RPBE//rev-vdW-DF2 run on Langmuir–Hinshelwood step MoF5* + B* → MoF4* + BF* on the (110) surface of Mo precovered with 23.2 B per nm², A = 1.12 nm² (remark: a ligand has nearly left the adsorbed molecule; the barrier may be too high, as the path starts above the reactants' lowest state; only an estimate, as no saddle converged) finished: reaction barrier referenced to the separately adsorbed reactants = 1.42 eV
r2SCAN+rVV10//rev-vdW-DF2 run on reaction NH3* + O* → NH2* + OH* on Si-terminated TaSi2(10-12) (remark: the same calculation in rev-vdW-DF2 missed its lab check; the surface itself rearranges; the barrier may be too low, as DFT didn't follow the whole path) finished: reaction barrier referenced to the separately adsorbed reactants = 0.76 eV
RPBE//rev-vdW-DF2 run on H transfer from CH3CH2OH* to iPr-amd* to form HiPr-amd* and CH3CH2O* on Cu(111), HiPr-amd: N,N'-diisopropylacetamidine, iPr-amd: N,N'-diisopropylacetamidinate finished: reaction barrier referenced to the separately adsorbed reactants = 0.57 eV
optB88-vdW//rev-vdW-DF2 run on cyclo[C(CH2CH3)(O)CHCCHCH](ads) + O(ads) → cyclo[C(CH2CH3)(O)CCCHCH](ads) + OH(ads) on Rh(211) (remark: the same calculation in rev-vdW-DF2 missed its lab check) finished: reaction barrier referenced to the separately adsorbed reactants = 1.01 eV
optB88-vdW//rev-vdW-DF2 run on surface reaction Al(CH3)3* + CuCl* ⟶ Al(CH3)3Cl* + Cu* on the Al-terminated (001) slab of θ-phase CuAl2 (remark: the same calculation in rev-vdW-DF2 missed its lab check) finished: reaction barrier referenced to the separately adsorbed reactants = 0.40 eV
rev-vdW-DF2 run on Ta(CH3CH(CH2)CH3)Br4* + H* → TaBr4* + CH3CH(CH3)CH3* on the Al-terminated Al3Ta(110) surface (remark: this method missed its lab check) finished: reaction barrier referenced to the separately adsorbed reactants = 0.48 eV
RPBE//rev-vdW-DF2 run on reaction H2* + O* → OH* + H* on Mo/N-terminated β-Mo2N(001) finished: reaction barrier referenced to the separately adsorbed reactants = 0.54 eV
r2SCAN+rVV10//rev-vdW-DF2 run on the reaction CH3CH* + O* → CH3C* + OH* on Ru(10-11) (remark: the same calculation in rev-vdW-DF2 missed its lab check) finished: reaction barrier referenced to the separately adsorbed reactants = 1.07 eV
RPBE//rev-vdW-DF2 run on AlH(CH3)2* + Ti(CH3)Cl3* ⟶ AlH(CH3)2Cl* + Ti(CH3)Cl2* step at the Al-terminated γ-TiAl (110) slab finished: reaction barrier referenced to the separately adsorbed reactants = 0.99 eV
r2SCAN+rVV10//rev-vdW-DF2 run on reaction TiH(N(CH3)2)2Cl* + H* → Ti(N(CH3)2)2Cl* + H2* on Al-terminated Al3Ti(110) (remark: the same calculation in rev-vdW-DF2 missed its lab check; the saddle is only one stage's, and another may be higher; DFT didn't follow the whole path) finished: reaction barrier referenced to the separately adsorbed reactants = 0.82 eV
RPBE//rev-vdW-DF2 run on elementary step SiH4(ads) + F(ads) → SiH3(ads) + HF(ads) on tetragonal WSi2(112) with Si termination finished: reaction barrier referenced to the separately adsorbed reactants = 2.08 eV
r2SCAN+rVV10//rev-vdW-DF2 run on reaction dmap* + HI* → Hdmap* + I* on Ni(111), Hdmap: 1-dimethylamino-2-propanol, dmap: 1-dimethylamino-2-propoxide (remark: the same calculation in rev-vdW-DF2 missed its lab check; the path may rise further; only an estimate, as no saddle converged) finished: reaction barrier referenced to the separately adsorbed reactants = 0.77 eV